## Li2TlGaSe4 [No. 82]
PET-OMAD-S+D3(BJ) (machine-learned potential) results
enthalpy of formation: -0.70 eV per atom

## MgSc2ZrO6 [No. 146]
r2SCAN+D3(BJ)-ATM results
remark: doubtful: it includes the strain energy of another functional's geometry
enthalpy of formation: -3.63 eV per atom

## MgGeO3 [P21/m]
RPA@r2SCAN results
enthalpy of formation: -2.39 eV per atom
expt.: MgGeO3 (phase not stated): formation enthalpy = -1208.3 kJ/mol, or -2.5046 eV/atom (298 K)

## InAl3B2Sb6 [No. 156]
PET-OMat-S (machine-learned potential) results
enthalpy of formation: 0.22 eV per atom